Computed values

Task: estimate the r2SCAN shifted to the HSE06 gap result for monoclinic K4VC6N6 (#14).
Answer: photon energy hν at the 1 per micron onset of direct absorption 3.24 eV, calculated absorption edge offset above Eg 0.31 eV, photon energy hν at the 10 per micron onset of direct absorption 4.99 eV, 589 nm absorption coefficient due to k-conserving transitions 0.00 per μm and η_max of an ideal 0.5 μm thick solar cell (direct transitions only) 0.7 %

Task: estimate the r2SCAN+U shifted to the HSE06 gap result for YFeF6 (R-3).
Answer: photon energy hν at the 1 per micron onset of direct absorption 5.65 eV, calculated absorption edge offset above Eg 0.04 eV, photon energy hν at the 10 per micron onset of direct absorption 6.53 eV, 589 nm absorption coefficient due to k-conserving transitions 0.00 per μm and η_max of an ideal 0.5 μm thick solar cell (direct transitions only) 0.0 %

Q: What does r2SCAN shifted to the HSE06 gap give for hexagonal InLaO3 (#194)?
A: The photon energy hν at the 1 per micron onset of direct absorption is 4.02 eV, the calculated absorption edge offset above Eg is 0.39 eV, the photon energy hν at the 10 per micron onset of direct absorption is 4.60 eV, the 589 nm absorption coefficient due to k-conserving transitions is 0.00 per μm and the η_max of an ideal 0.5 μm thick solar cell (direct transitions only) is 0.0 %.

Task: estimate the r2SCAN+rVV10 shifted to the HSE06 gap result for rhombohedral AgRbB2Cl8 (#148).
Answer: photon energy hν at the 1 per micron onset of direct absorption 6.14 eV, calculated absorption edge offset above Eg 0.39 eV, photon energy hν at the 10 per micron onset of direct absorption 6.98 eV, 589 nm absorption coefficient due to k-conserving transitions 0.00 per μm and η_max of an ideal 0.5 μm thick solar cell (direct transitions only) 0.0 %

Q: What does r2SCAN shifted to the HSE06 gap give for alpha-BaZrP2O8?
A: The photon energy hν at the 1 per micron onset of direct absorption is 6.24 eV, the calculated absorption edge offset above Eg is 0.08 eV, the photon energy hν at the 10 per micron onset of direct absorption is 6.61 eV, the 589 nm absorption coefficient due to k-conserving transitions is 0.00 per μm and the η_max of an ideal 0.5 μm thick solar cell (direct transitions only) is 0.0 %.

Task: estimate the r2SCAN shifted to the HSE06 gap result for rhombohedral LiRhC2O6 (#148).
Answer: photon energy hν at the 1 per micron onset of direct absorption 4.03 eV, calculated absorption edge offset above Eg 0.11 eV, photon energy hν at the 10 per micron onset of direct absorption 4.30 eV, 589 nm absorption coefficient due to k-conserving transitions 0.00 per μm and η_max of an ideal 0.5 μm thick solar cell (direct transitions only) 0.0 %

Q: What does r2SCAN+U shifted to the HSE06 gap give for monoclinic WMnLaRbO6 (#4)?
A: The photon energy hν at the 1 per micron onset of direct absorption is 3.44 eV, the calculated absorption edge offset above Eg is 0.24 eV, the photon energy hν at the 10 per micron onset of direct absorption is 3.66 eV, the 589 nm absorption coefficient due to k-conserving transitions is 0.00 per μm and the η_max of an ideal 0.5 μm thick solar cell (direct transitions only) is 1.5 %.

Task: estimate the r2SCAN+U shifted to the HSE06 gap result for CoTi3Sn2(PO4)6 (P1).
Answer: photon energy hν at the 1 per micron onset of direct absorption 3.27 eV, calculated absorption edge offset above Eg 0.04 eV, photon energy hν at the 10 per micron onset of direct absorption 4.10 eV, 589 nm absorption coefficient due to k-conserving transitions 0.00 per μm and η_max of an ideal 0.5 μm thick solar cell (direct transitions only) 1.9 %